compound  case  theory  remark  result
elementary step Ru(cyclo[CCH2CH2CHCHCH2CH2CH])(CH2CHCH2)2(ads) → Ru(CH2CHCH2)2(ads) + cyclo[CCH2CH2CHCHCH2CH2CH](ads) on the Ru(0001) surface  -  r2SCAN+rVV10//rev-vdW-DF2  this method puts whole depositions too far uphill  reaction energy E_rxn, non-interacting separate adsorbates -0.74 eV
the reaction C6H6* → cyclo[CCHCHCHCHCH]* + H* on Ir(211)  -  r2SCAN+rVV10//rev-vdW-DF2  not checked against measurements  reaction energy E_rxn, non-interacting separate adsorbates -0.08 eV
amorphous MoO3 with 4.1 OH per nm² (a model of molybdenum's native oxide)  reaction O-[C3H9Si]* + MoO2Cl2 → O-MoOCl2(O[C3H9Si])* at a full inhibitor layer of (dimethylamino)trimethylsilane (bound by SiMe3(NMe2) + H* → SiC3H9* + C2H7N; 2.7 per nm²), less one molecule per cell,, 1.46 nm² cell  ωB97M-V//r2SCAN+rVV10  not checked against measurements; one patch of a glass that a learned potential made  reaction energy to the adsorbed products, relative to the separated reactants 0.06 eV
reaction Mo(N(CH3)2)* + H* → Mo* + HN(CH3)2* on Si-terminated hexagonal MoSi2(10-11)  -  RPBE//rev-vdW-DF2  this method puts whole depositions too far uphill  reaction energy E_rxn, non-interacting separate adsorbates 0.89 eV